Computed values

When P in dilute solid solution in zirconium titanium nitride (ZrTi3N4) (space group Cmmm) is calculated with r²SCAN, the N-site substitutional solution enthalpy of P is 0.70 eV, the heat of solution of phosphorus on the nitrogen sublattice at the solubility limit is 2.83 eV and the volume change per P atom substituting for N is 11.6 Å^3.